[r2SCAN meta-GGA] antiperovskite Sc3InN: dip position in the reflection spectrum = 570 nm, R_min at the reflectivity dip = 43 %
[r2SCAN meta-GGA] HoCu4Ag (F-43m): dip position in the reflection spectrum = 740 nm, R_min at the reflectivity dip = 46 %
[r2SCAN+rVV10] BaRh4Bi12 (Im-3): dip position in the reflection spectrum = 400 nm, R_min at the reflectivity dip = 54 %
[r2SCAN meta-GGA] Zr4PN2S (P-6m2): dip position in the reflection spectrum = 520 nm, R_min at the reflectivity dip = 50 %
[r2SCAN meta-GGA] Ti (P6/mmm): dip position in the reflection spectrum = 460 nm, R_min at the reflectivity dip = 54 %
[r2SCAN meta-GGA] V6Ga2C (I4/mmm): dip position in the reflection spectrum = 480 nm, R_min at the reflectivity dip = 50 %
[r2SCAN+rVV10] NbPd2Te3 (P21/m): dip position in the reflection spectrum = 720 nm, R_min at the reflectivity dip = 41 %
[r2SCAN meta-GGA] Li2AgPb (F-43m): dip position in the reflection spectrum = 570 nm, R_min at the reflectivity dip = 8 %